Simulation summary

1. MgYCu4 in #216: rev-vdW-DF2 density of electronic states g(E) within roughly 0.4 eV on either side of the Fermi level 0.452 states/eV per atom
2. Hf3Zr2CN4 in #12, neutral Hf vacancy defect (Vac_Hf) (site 1 of 2), 30-atom cell: DFT-PBEsol mean radial displacement of the defect's first coordination shell (positive outward) 0.113 angstrom, displacement d_max of the most displaced host atom 0.126 angstrom
3. Fe5Ni7 in C2/m, (100) surface, 10.5 Å film: DFT-r2SCAN magnetic moment per atom 1.65 Bohr magnetons per atom
4. Zr4C2TeSe (11-20) in #187, 5.2 Å film: DFT (LDA) workfunction 4.19 eV
5. AuCuSn2 in P3m1, Sb substituting for Sn (site 1 of 8), 1 in 24: r²SCAN+SOC density of electronic states g(E) within roughly 0.4 eV on either side of the Fermi level 0.333 states/eV per atom
6. Ti2Al3, (100) slab, about 8 Å thick ({110} on the underlying cubic axes), with Ge for the outermost Al: EV93 density of electronic states g(E) within roughly 0.2 eV on either side of the Fermi level 0.754 states/eV per atom
7. Co2AgAl4 in #160, Fe replacing Co (Fe_Co) (3-fold site), 1 in 8: DFT-r2SCAN (remark: doubtful: it includes the strain energy of another functional's geometry) substitution energy 0.16 eV
8. Cu3AsS4 in P-43m, Li substituting for Cu, 1 in 12: DFT-HSE06 density of electronic states g(E) within roughly 0.4 eV on either side of the Fermi level 0.151 states/eV per atom